compound	space group	case	method	remark	result
Rh	Fm-3m	cleavage through a sheet of S on Rh sites in the (111) plane, 4.0 S per nm² or 1 per 4 primitive cells of the plane, neutral cell, cut between atomic planes 2.19 Å apart	r²SCAN	not checked against measurements; r2SCAN probably overstates the clean faces' magnetism	change in the work of rigid separation from the pure host value, per sulfur atom -1.62 eV; critical cleavage stress σ_c for rigid separation 26.6 GPa; change in peak cohesive stress (σ_max − σ_max,pure)/σ_max,pure -23.0 %
copper (Cu)	Fm-3m	(111) cleavage with S replacing Cu atoms at the fracture plane, S areal density 18.09 nm⁻², i.e. 1 per 2D primitive cell, uncharged cell, interlayer spacing 2.06 Å at the cut	RPBE on rescaled r²SCAN geometries	not checked against measurements	change in the work of rigid separation from the pure host value, per sulfur atom -0.58 eV; critical stress σ_c for rigid cleavage, estimated at the r²SCAN peak-stress opening 7.28 GPa; estimated change in peak cohesive stress (σ_max − σ_max,pure)/σ_max,pure at the r2SCAN peak-traction opening -58.0 %